Calculations on a pair of Ti atoms, each substituting for Al, in aluminum (#225) (108-atom host supercell) with r2SCAN (remark: not checked against measurements; only an order of magnitude, with no vibrational entropy) yield a log₁₀ K_eq for the pairing reaction X + Y ⇌ XY at 100 °C (dilute limit, concentrations normalized per host atom) of 2.5 and a log₁₀ K_eq for the pairing reaction X + Y ⇌ XY at 400 °C (dilute limit, concentrations normalized per host atom) of 1.7.
With PBEsol on rescaled r2SCAN geometries, we obtain for the substitutional Mg-F pair (both on Cu sites) in copper (#225) (108-atom host supercell) (remark: not checked against measurements; only an order of magnitude, with no vibrational entropy) a log₁₀ K_eq for the pairing reaction X + Y ⇌ XY at 100 °C (dilute limit, concentrations normalized per host atom) of 9.2 and a log₁₀ K_eq for the pairing reaction X + Y ⇌ XY at 400 °C (dilute limit, concentrations normalized per host atom) of 4.9.